With PBEsol, we obtain for Ge7Si in P-43m, No. 215 ((111)-plane biaxial strain: -0.8%) (remark: doubtful: the gap is so narrow that the bands may be crossed or inverted) a calculated lowest direct band-gap energy E_dir of 0.406 eV.